Crystal & Space group & Theory & Calculated smallest direct gap [eV] \\
\hline
In2Pb2O5 & Ima2 & RPBE & 1.404 \\